Computed values

Task: estimate the r2SCAN+rVV10//rev-vdW-DF2 result for the elementary step SiH3CH3(ad) → CH3(ad) + SiH3(ad) on HfSi(210) terminated by Si atoms (axis order b < c < a) (remark: the same calculation in rev-vdW-DF2 missed its lab check).
Answer: activation barrier from the adsorbed reactant 1.16 eV and energy of the transition state relative to the gas-phase reactant -0.19 eV

Task: estimate the RPBE//rev-vdW-DF2 result for the reaction Ru(CH2CHCHCH2)(PhEt)* → Ru(PhEt)* + CH2CHCHCH2* on Ru(0001) precovered with 7.5 O per nm² (1.59 nm² cell, PhEt: ethylbenzene) (remark: an adsorbate's ring lies on the surface, and has nearly left its metal; an adsorbed state may be short-lived; the barrier may be far too high, as the path may not begin at the reactant's lowest pose; DFT didn't follow the whole path; the saddle is mainly another motion than the bond's breaking; the reactant is unbound in this method, so this means little).
Answer: activation barrier from the adsorbed reactant 1.94 eV

Task: estimate the RPBE//rev-vdW-DF2 result for the reaction Ir(EtCp)(chd)* → Ir(EtCp)* + chd* on Ir(211) precovered with 5.5 H per nm² (1.82 nm² cell, chd: 1,3-cyclohexadiene) (remark: an adsorbate's ring lies on the surface, and has nearly left its metal; DFT didn't follow the whole path; the saddle is mainly another motion than the bond's breaking).
Answer: activation barrier from the adsorbed reactant 1.50 eV

Task: estimate the optB88-vdW//rev-vdW-DF2 result for the reaction CH3OH* → CH3O* + H* on Mo(110) precovered with 8.0 O per nm² (1.12 nm² cell) (remark: the same calculation in rev-vdW-DF2 missed its lab check on clean surfaces' barriers).
Answer: activation barrier from the adsorbed reactant 0.70 eV, reverse activation barrier from the separately adsorbed products 1.91 eV and energy of the transition state less that on the clean surface, both relative to the gas 0.30 eV

Q: What does rev-vdW-DF2 give for the reaction Rh(hfac)(CO)2* → Rh(CO)2* + hfac* on Rh(211) precovered with 5.6 CH3 per nm² (1.78 nm² cell, hfac: hexafluoroacetylacetonate) (remark: this method missed its lab check on clean surfaces' barriers; a lower path may have been missed; only an estimate, as no saddle converged; DFT didn't follow the whole path)?
A: The activation barrier from the adsorbed reactant is 0.69 eV and the energy of the transition state relative to the gas-phase reactant is -1.18 eV.

Task: estimate the RPBE//rev-vdW-DF2 result for chlorine transfer to the surface (RuCl4* → RuCl3* + Cl*) on Al-terminated RuAl(100) with an initial Al adatom density of 14.9 nm⁻² (1.07 nm² surface supercell) (remark: an adsorbed state may be short-lived; the saddle has no imaginary mode on a rigid slab; the layer is metastable; the saddle is mainly another motion than the bond's breaking).
Answer: activation barrier from the adsorbed reactant 0.08 eV

Q: What does optB88-vdW//rev-vdW-DF2 give for the reaction NO* → N* + O* on Al/Cu-terminated θ-CuAl2(101) (remark: the same calculation in rev-vdW-DF2 missed its lab check)?
A: The activation barrier from the adsorbed reactant is 0.03 eV.

Q: What does optB88-vdW//rev-vdW-DF2 give for the conversion of Ni(CH3N(CH2)CH2CH2N(CH3)CH3)Cl2* to NiCl2* plus CH3N(CH2)CH2CH2N(CH3)CH3* on the NiAl(100) slab terminated by aluminum (remark: the same calculation in rev-vdW-DF2 missed its lab check)?
A: The activation barrier from the adsorbed reactant is 0.83 eV.